Relaxed structures from a DFT study of the etch step (*O)2SiF(OH) + HF(g) + NH3(g) → (*O)2SiF2 + H2O(g) + NH3(g) (HF replacing OH, with NH3 as the proton's relay) on α-quartz SiO2(0001) with 9.7 geminal silanols per nm²

They can include metastable forms, forms that only their symmetry keeps from distorting, and reference structures, such as a clean host or a free molecule. Many lattices were held, and may come from another functional. Learned potentials proposed many of the starting structures, and made any amorphous part.

A slab (2 F, 31 H, 1 N, 83 O and 35 Si atoms), relaxed in r2SCAN+rVV10 with the first 56 atoms held:
152
Lattice="12.8783 0 0 -6.4392 11.153 0 0 0 25" pbc="T T F"
O 4.898 0.035 6
H 0.004 0.703 6.009
O 0.299 1.628 6
H 8.283 2.296 6.009
O 8.578 3.221 6
H 3.683 3.89 6.009
O 3.978 4.815 6
H -0.916 5.483 6.009
O -0.621 6.408 6
H 7.363 7.076 6.009
O 7.658 8.001 6
H 2.764 8.669 6.009
O 3.058 9.595 6
H -1.836 10.263 6.009
H 6.634 0.006 6.192
H 2.035 1.599 6.192
H 10.314 3.192 6.192
H 5.714 4.786 6.192
H 1.115 6.379 6.192
H -3.484 7.972 6.192
H 4.794 9.565 6.192
O 7.541 0.274 6.441
O 2.942 1.867 6.441
O -1.658 3.46 6.441
O 6.621 5.053 6.441
O 2.022 6.647 6.441
O -2.578 8.24 6.441
O 5.701 9.833 6.441
Si 4.106 0.968 7.098
Si -0.493 2.562 7.098
Si 7.786 4.155 7.098
Si 3.187 5.748 7.098
Si -1.413 7.341 7.098
Si 6.866 8.935 7.098
Si 2.267 10.528 7.098
O 9.677 0.513 7.697
O 5.077 2.107 7.697
O 0.478 3.7 7.697
O 8.757 5.293 7.697
O 4.157 6.887 7.697
O -0.442 8.48 7.697
O -5.042 10.073 7.697
O -0.869 1.538 8.291
O 7.41 3.131 8.291
O 2.81 4.724 8.291
O -1.789 6.317 8.291
O 6.49 7.911 8.291
O 1.891 9.504 8.291
O -2.709 11.097 8.291
Si 10.744 0.739 8.89
Si 6.144 2.333 8.89
Si 1.545 3.926 8.89
Si -3.054 5.519 8.89
Si 5.225 7.113 8.89
Si 0.625 8.706 8.89
Si -3.974 10.299 8.89
O 6.618 0.905 9.465
O 2.022 2.509 9.487
O 10.312 4.1 9.475
O 5.698 5.694 9.492
O 1.133 7.291 9.472
O -3.522 8.878 9.5
O 4.806 10.492 9.512
O 10.023 1.576 10.071
O 5.478 3.164 10.104
O 0.838 4.754 10.075
O 9.147 6.354 10.102
O 4.556 7.955 10.094
O -0.075 9.537 10.089
O -4.642 11.139 10.104
Si 1.747 1.484 10.705
Si 9.986 3.069 10.677
Si 5.415 4.66 10.705
Si 0.799 6.25 10.662
Si -3.786 7.845 10.716
Si 4.518 9.444 10.71
Si -0.112 11.038 10.683
O 8.535 3.348 11.322
O 3.934 4.849 11.329
O -0.678 6.503 11.252
O 4.884 0.135 11.361
O 0.287 1.688 11.371
O 7.645 8.04 11.415
O 3.052 9.656 11.351
O 7.466 0.109 11.805
O 2.879 1.737 11.834
O -1.779 3.256 11.83
O 1.89 6.431 11.838
O -2.652 8.097 11.847
O 6.523 4.912 11.859
O 5.64 9.653 11.865
Si -1.328 7.386 12.436
Si 4.191 1.069 12.492
Si -0.459 2.606 12.476
Si 7.845 4.23 12.494
Si 3.198 5.731 12.464
Si 6.91 8.93 12.549
Si 2.333 10.594 12.456
O 9.824 0.561 12.94
O 5.245 2.144 13.048
O 0.531 3.78 12.957
O 4.223 6.872 12.959
O -0.242 8.46 12.958
O 8.884 5.336 13.051
O -4.901 9.998 13.136
O -1.706 6.463 13.698
O 3.737 0.17 13.76
O -0.863 1.74 13.791
O 7.454 3.322 13.76
O 2.787 4.848 13.756
O 6.407 8.055 13.819
O 1.919 9.735 13.763
Si 0.681 8.811 14.245
Si 10.715 0.889 14.254
Si 6.23 2.418 14.326
Si 1.475 4.045 14.25
Si -2.977 5.644 14.281
Si 5.104 7.195 14.265
Si -3.814 10.305 14.284
O 7.013 1.108 14.881
O 2.023 2.688 14.929
O 1.445 7.562 14.944
O -3.002 9.094 14.948
O -2.291 4.364 14.985
O 5.557 5.849 15.027
H 4.387 9.871 14.959
O 4.851 10.733 15.006
H 6.581 0.27 15.141
H 10.166 3.486 15.131
H 1.027 6.691 15.138
H -3.328 8.156 15.12
H 8.857 1.61 15.245
O 9.812 1.826 15.247
H 1.411 2.014 15.235
H -0.332 4.833 15.283
O 0.628 5.007 15.275
O -3.659 6.671 15.333
H 3.252 7.931 15.272
O 4.206 8.168 15.25
H -1.194 9.477 15.26
O -0.235 9.671 15.288
H 5.191 4.061 15.375
O 5.439 3.133 15.527
F -4.664 11.003 15.461
H 6.189 6.044 15.778
H 8.405 6.556 15.91
H 7.042 9.761 16.468
H 5.523 9.148 16.631
F 7.186 6.731 16.764
H 6.841 8.047 16.906
N 6.474 9.1 17.003
H 6.47 9.383 17.978

A slab (2 F, 31 H, 1 N, 83 O and 35 Si atoms), relaxed in r2SCAN+rVV10 with the first 56 atoms held:
152
Lattice="12.8783 0 0 -6.4392 11.153 0 0 0 25" pbc="T T F"
O 4.898 0.035 6
H 0.004 0.703 6.009
O 0.299 1.628 6
H 8.283 2.296 6.009
O 8.578 3.221 6
H 3.683 3.89 6.009
O 3.978 4.815 6
H -0.916 5.483 6.009
O -0.621 6.408 6
H 7.363 7.076 6.009
O 7.658 8.001 6
H 2.764 8.669 6.009
O 3.058 9.595 6
H -1.836 10.263 6.009
H 6.634 0.006 6.192
H 2.035 1.599 6.192
H 10.314 3.192 6.192
H 5.714 4.786 6.192
H 1.115 6.379 6.192
H -3.484 7.972 6.192
H 4.794 9.565 6.192
O 7.541 0.274 6.441
O 2.942 1.867 6.441
O -1.658 3.46 6.441
O 6.621 5.053 6.441
O 2.022 6.647 6.441
O -2.578 8.24 6.441
O 5.701 9.833 6.441
Si 4.106 0.968 7.098
Si -0.493 2.562 7.098
Si 7.786 4.155 7.098
Si 3.187 5.748 7.098
Si -1.413 7.341 7.098
Si 6.866 8.935 7.098
Si 2.267 10.528 7.098
O 9.677 0.513 7.697
O 5.077 2.107 7.697
O 0.478 3.7 7.697
O 8.757 5.293 7.697
O 4.157 6.887 7.697
O -0.442 8.48 7.697
O -5.042 10.073 7.697
O -0.869 1.538 8.291
O 7.41 3.131 8.291
O 2.81 4.724 8.291
O -1.789 6.317 8.291
O 6.49 7.911 8.291
O 1.891 9.504 8.291
O -2.709 11.097 8.291
Si 10.744 0.739 8.89
Si 6.144 2.333 8.89
Si 1.545 3.926 8.89
Si -3.054 5.519 8.89
Si 5.225 7.113 8.89
Si 0.625 8.706 8.89
Si -3.974 10.299 8.89
O 6.636 0.912 9.464
O 2.023 2.506 9.48
O 10.315 4.1 9.478
O 5.689 5.686 9.478
O 1.076 7.291 9.516
O -3.515 8.877 9.486
O 4.801 10.479 9.486
O 10.039 1.558 10.079
O 5.468 3.159 10.101
O 0.852 4.757 10.089
O 9.145 6.361 10.094
O 4.57 7.951 10.106
O -0.075 9.55 10.082
O -4.632 11.139 10.11
Si 1.757 1.487 10.705
Si 9.992 3.054 10.668
Si 5.418 4.657 10.695
Si 0.799 6.241 10.717
Si -3.76 7.852 10.711
Si 4.537 9.449 10.702
Si -0.098 11.046 10.681
O 8.506 3.266 11.257
O 4.903 0.167 11.358
O 0.296 1.691 11.368
O 3.955 4.848 11.353
O -0.649 6.424 11.414
O 7.686 8.068 11.433
O 3.079 9.654 11.366
O 7.479 0.098 11.807
O 2.891 1.758 11.828
O -1.785 3.238 11.832
O 6.552 4.913 11.822
O 1.945 6.458 11.839
O -2.599 8.112 11.806
O 5.679 9.694 11.828
Si 7.874 4.201 12.416
Si 4.213 1.106 12.485
Si -0.453 2.606 12.475
Si 3.236 5.746 12.486
Si -1.35 7.384 12.518
Si 6.956 9.004 12.531
Si 2.346 10.589 12.463
O 9.004 5.26 12.863
O 9.826 0.565 12.952
O 5.263 2.191 13.041
O 0.543 3.775 12.955
O 4.297 6.85 13.001
O -0.24 8.443 13.02
O -4.866 10.087 13.102
O 7.492 3.359 13.732
O 3.774 0.21 13.758
O -0.844 1.727 13.789
O 2.789 4.88 13.777
O -1.871 6.603 13.835
O 6.438 8.163 13.817
O 1.938 9.731 13.774
Si -3.07 5.584 14.24
Si 10.733 0.885 14.253
Si 6.267 2.457 14.307
Si 1.47 4.074 14.255
Si 5.221 7.201 14.272
Si 0.697 8.823 14.285
Si -3.824 10.404 14.298
O 7.039 1.135 14.846
O -2.215 4.359 14.881
O 2.027 2.744 14.97
O 5.885 5.92 15.008
O 1.464 7.585 15.002
O -3.066 9.184 15.013
H 4.384 9.871 14.991
O 4.885 10.708 14.977
H 6.601 0.303 15.119
H 10.243 3.512 15.142
H 6.871 5.917 15.062
H 1.442 2.026 15.231
H -0.367 4.877 15.218
O 0.595 5.054 15.239
O 8.649 6.132 15.225
H 1.04 6.71 15.17
H 8.888 1.606 15.261
O 9.848 1.797 15.28
H 3.307 7.826 15.285
O 4.268 8.034 15.328
H -1.174 9.535 15.287
O -0.212 9.713 15.311
H 5.386 4.15 15.428
F -4.714 11.146 15.41
O 5.511 3.191 15.52
H -3.538 8.729 15.781
H 8.719 6.816 15.946
H 6.273 9.991 16.273
F -4.34 8.061 16.835
H 5.56 8.631 16.838
H 7.319 8.713 16.909
N 6.356 9.258 16.988
H 6.282 9.686 17.906

A slab (2 F, 31 H, 1 N, 83 O and 35 Si atoms), relaxed in r2SCAN+rVV10 with the first 56 atoms held:
152
Lattice="12.8783 0 0 -6.4392 11.153 0 0 0 25" pbc="T T F"
O 4.898 0.035 6
H 0.004 0.703 6.009
O 0.299 1.628 6
H 8.283 2.296 6.009
O 8.578 3.221 6
H 3.683 3.89 6.009
O 3.978 4.815 6
H -0.916 5.483 6.009
O -0.621 6.408 6
H 7.363 7.076 6.009
O 7.658 8.001 6
H 2.764 8.669 6.009
O 3.058 9.595 6
H -1.836 10.263 6.009
H 6.634 0.006 6.192
H 2.035 1.599 6.192
H 10.314 3.192 6.192
H 5.714 4.786 6.192
H 1.115 6.379 6.192
H -3.484 7.972 6.192
H 4.794 9.565 6.192
O 7.541 0.274 6.441
O 2.942 1.867 6.441
O -1.658 3.46 6.441
O 6.621 5.053 6.441
O 2.022 6.647 6.441
O -2.578 8.24 6.441
O 5.701 9.833 6.441
Si 4.106 0.968 7.098
Si -0.493 2.562 7.098
Si 7.786 4.155 7.098
Si 3.187 5.748 7.098
Si -1.413 7.341 7.098
Si 6.866 8.935 7.098
Si 2.267 10.528 7.098
O 9.677 0.513 7.697
O 5.077 2.107 7.697
O 0.478 3.7 7.697
O 8.757 5.293 7.697
O 4.157 6.887 7.697
O -0.442 8.48 7.697
O -5.042 10.073 7.697
O -0.869 1.538 8.291
O 7.41 3.131 8.291
O 2.81 4.724 8.291
O -1.789 6.317 8.291
O 6.49 7.911 8.291
O 1.891 9.504 8.291
O -2.709 11.097 8.291
Si 10.744 0.739 8.89
Si 6.144 2.333 8.89
Si 1.545 3.926 8.89
Si -3.054 5.519 8.89
Si 5.225 7.113 8.89
Si 0.625 8.706 8.89
Si -3.974 10.299 8.89
O 6.632 0.906 9.458
O 2.022 2.509 9.489
O 10.318 4.104 9.482
O 5.695 5.693 9.493
O 1.126 7.288 9.47
O -3.521 8.878 9.5
O 4.801 10.491 9.513
O 10.023 1.578 10.07
O 5.475 3.161 10.103
O 0.834 4.752 10.074
O 9.142 6.355 10.1
O 4.556 7.956 10.094
O -0.071 9.538 10.089
O -4.641 11.139 10.105
Si 1.746 1.483 10.706
Si 9.986 3.07 10.68
Si 5.406 4.657 10.704
Si 0.792 6.249 10.66
Si -3.791 7.846 10.715
Si 4.515 9.443 10.711
Si -0.103 11.042 10.676
O 4.888 0.15 11.336
O 8.534 3.353 11.317
O 3.923 4.843 11.322
O -0.685 6.5 11.254
O 0.285 1.684 11.371
O 7.641 8.049 11.413
O 3.048 9.648 11.354
O 7.469 0.11 11.805
O 2.875 1.734 11.839
O -1.785 3.243 11.843
O 1.883 6.434 11.833
O 6.512 4.906 11.861
O -2.661 8.095 11.85
O 5.638 9.66 11.864
Si -1.338 7.382 12.438
Si 4.198 1.069 12.479
Si -0.462 2.592 12.483
Si 7.839 4.23 12.491
Si 3.192 5.733 12.456
Si 6.905 8.933 12.55
Si 2.328 10.582 12.461
O 4.225 6.87 12.939
O 9.825 0.539 12.956
O 5.246 2.146 13.046
O 0.525 3.764 12.969
O 8.869 5.344 13.048
O -0.26 8.462 12.96
O -4.912 10 13.15
O 3.763 0.141 13.732
O -1.72 6.463 13.702
O -0.858 1.713 13.795
O 7.46 3.314 13.755
O 2.777 4.86 13.752
O 6.396 8.055 13.814
O 1.902 9.728 13.766
Si 10.72 0.868 14.265
Si 6.231 2.419 14.325
Si 1.475 4.047 14.255
Si -2.998 5.652 14.283
Si 5.086 7.203 14.258
Si 0.661 8.809 14.25
Si -3.817 10.326 14.285
O 7.006 1.107 14.885
O 2.047 2.705 14.938
O 1.416 7.557 14.95
O -2.316 4.37 14.989
O 5.532 5.857 15.029
O -3.047 9.123 15.01
H 4.368 9.841 14.992
O 4.852 10.701 15.017
H 6.57 0.271 15.143
H 10.146 3.491 15.133
H 1.003 6.683 15.14
H -3.354 8.171 15.134
H 1.463 2.004 15.239
O 4.179 8.182 15.22
H 8.865 1.591 15.257
O 9.821 1.802 15.262
H -0.341 4.829 15.281
O 0.619 5.004 15.277
O -3.679 6.685 15.329
H 3.23 7.931 15.255
H -1.211 9.484 15.275
O -0.251 9.675 15.292
H 5.202 4.075 15.367
F -4.635 11.107 15.43
O 5.444 3.145 15.522
H 6.148 6.092 15.779
H 8.353 6.624 15.872
H 6.03 9.757 16.205
F 7.13 6.911 16.687
H 6.826 8.258 16.79
N 6.608 9.339 16.95
H -5.402 9.87 16.981
H 6.117 9.445 17.833
